DFT results

the reaction MoHCp(CO)* → MoCp(CO)* + H* on Mo(110) by rev-vdW-DF2 => molybdenum-hydrogen distance in the activated complex (bond being broken) 3.04 Å, absolute value of the transition-state imaginary frequency, frozen slab 697 1/cm, net QTAIM charge on the adsorbate in the transition state -1.29 e, zero-point energy correction to the forward activation energy -0.04 eV